DFT results

When Cl at the S position (ClS) in S3 Sb1 Tl3 in R3m is calculated with r2SCAN+rVV10 with HSE06 band edges, the (+/0) thermodynamic transition level above the valence band edge is 1.55 eV, the (+/0) thermodynamic transition level below the conduction band edge is 0.38 eV, the (0/−) thermodynamic transition level above the valence band edge is 1.60 eV and the (0/−) thermodynamic transition level below the conduction band edge is 0.33 eV.
When Sn at the Sb position (SnSb) in Al2 Cs3 Sb3 in P21/m (2e site (0.32, 0.25, 0.46)) is calculated with HSE (remark: further charges may be stable), the (+/−) thermodynamic transition level above the valence band edge is 0.50 eV and the (+/−) thermodynamic transition level below the conduction band edge is 0.76 eV.
When P on Si's site in AgGaSiS4 in I-4 is calculated with r2SCAN with HSE06 band edges (remark: further charges may be stable), the (+/−) thermodynamic transition level above the valence band edge is 2.23 eV and the (+/−) thermodynamic transition level below the conduction band edge is 1.32 eV.
When a vacancy of Si next to interstitial O in β-Si3N4 in P63/m is calculated with PBE0 (remark: v_Si–O_i(-2) can rearrange into a lower defect; v_Si–O_i can rearrange into a lower defect), the (2−/3−) thermodynamic transition level above the valence band edge is 3.45 eV.